Calculated properties

Within r2SCAN, amorphous Mg70Ga20Zn10 (remark: a learned potential made the glass) is found to have an isochoric specific heat capacity from harmonic phonons at 500 K of 0.650 J/g·K and an isochoric specific heat capacity from harmonic phonons at 600 K of 0.655 J/g·K.
silicon zirconium oxynitride glass (Si0.84Zr0.16O0.669N0.887) was studied in r2SCAN+rVV10 (remark: a learned potential made the glass), where its isochoric specific heat capacity from harmonic phonons at 100 K equals 0.188 J/g·K, its isochoric specific heat capacity from harmonic phonons at 150 K equals 0.319 J/g·K, its isochoric specific heat capacity from harmonic phonons at 200 K equals 0.436 J/g·K, its isochoric specific heat capacity from harmonic phonons at 250 K equals 0.535 J/g·K, its isochoric specific heat capacity from harmonic phonons at 300 K equals 0.618 J/g·K and its isochoric specific heat capacity from harmonic phonons at 400 K equals 0.742 J/g·K.
W0.49Ni0.3N0.21 glass was studied in r2SCAN (remark: a learned potential made the glass), where its isochoric specific heat capacity from harmonic phonons at 500 K equals 0.213 J/g·K and its isochoric specific heat capacity from harmonic phonons at 600 K equals 0.216 J/g·K.
Al0.58Mg0.21Ti0.21O1.5 glass was studied in r2SCAN+rVV10 (remark: a learned potential made the glass), where its isochoric specific heat capacity from harmonic phonons at 100 K equals 0.242 J/g·K, its isochoric specific heat capacity from harmonic phonons at 150 K equals 0.414 J/g·K, its isochoric specific heat capacity from harmonic phonons at 200 K equals 0.561 J/g·K, its isochoric specific heat capacity from harmonic phonons at 250 K equals 0.678 J/g·K, its isochoric specific heat capacity from harmonic phonons at 300 K equals 0.770 J/g·K and its isochoric specific heat capacity from harmonic phonons at 400 K equals 0.893 J/g·K.